Calculated properties

r2SCAN+D3(BJ) gives cubic Ge₃P₄ in P4̄3m (lattice fixed to that of Si₃P₄) a calculated band gap of 0.00 eV.

LDA gives ZrMoZn4 in F-43m (+1% biaxial strain in the (111) plane) a calculated band gap of 0.00 eV.

MN15-L predicts that tetragonal Y₂O₂Te in I4/mmm (under biaxial strain of +1.6% in the (110) plane) has a calculated band gap of 1.21 eV.

TASK predicts that wurtzite ZnO (under +1.8% shear between [11̄00] and [112̄0]) has a calculated band gap of 2.09 eV. Experimentally, unstrained ZnO (adamantine, P63mc) has a band gap of 3.3 eV (300 K).